When Ga3Ni2Ca2 [C2/m] is calculated with SevenNet-0 (machine-learned potential), the atomic volume is 18.5 Å³/atom.
We ran PBEsol+DMFT on Ta2TiHfGe2 [I4mm] and found that its largest lasting magnetic moment of any d shell in the paramagnetic regime is 0.079 μ_B, its largest instantaneous d-shell moment m_inst is 1.617 μ_B and its quasiparticle mass enhancement is 1.064.
We ran r2SCAN meta-GGA on a neutral O interstitial in Tl2BiAsTe4 [P2/m] (32-atom cell, from the pure elements) (remark: doubtful: the cell's symmetry or starting geometry may have kept it from a lower structure) and found that its formation energy is 0.14 eV.
When the (110) surface plane of SnRuMn2 [F-43m] (8.6 Å film) is calculated with PBEsol+DMFT, the largest lasting magnetic moment of any d shell in the paramagnetic regime is 3.643 μ_B and the largest instantaneous d-shell moment m_inst is 3.787 μ_B.
We ran r2SCAN meta-GGA on a neutral V_Mo center in MoZrO4 [Cmmm] (24-atom cell, from the pure elements) and found that its formation energy is 2.38 eV.
When the (100) surface of Sr2NiH5 [I4mm] (7.8 Å film) is calculated with optB88-vdW (remark: doubtful: it includes the strain energy of another functional's geometry), the surface energy per unit area is 0.94 J/m^2.
We ran DFT (PBEsol) on Hg4Ag5P8Cl5 [C2/m] and found that its computed largest energy gap near the Fermi level is 0.963 eV and its computed E_gap (HOMO-LUMO) is 0.963 eV.
When Al4CoRh5 [P4/mmm] is calculated with DFT (PBEsol), the compression modulus is 217 GPa.
We ran PET-OMat-S (machine-learned potential) on CuRu3Ti4 [Fmmm] and found that its atomic volume is 14.6 Å³/atom.
When a neutral Ga-on-Mg antisite in MgGaSnN3 [Cc] (36-atom cell) is calculated with optB88-vdW, the computed largest energy gap near the Fermi level is 1.200 eV and the computed E_gap (HOMO-LUMO) is 0.000 eV.
We ran DFT (PBEsol) on a neutral V_Al center (8-fold site) in AlFe2Si [Pm-3m] (32-atom cell) and found that its N(E) within ~0.4 eV of E_F is 0.809 states/eV per atom, its spin polarization near the Fermi level is -39.97 %, its cell spin magnetic moment is 6.493 μ_B and its maximum local spin moment is 0.740 μ_B.
When a neutral V_O center (next to 1 Fe) in FeBa3O4 [R-3c] (32-atom cell) is calculated with PBEsol+U, the cell spin magnetic moment is 16 μ_B and the maximum local spin moment is 3.574 μ_B.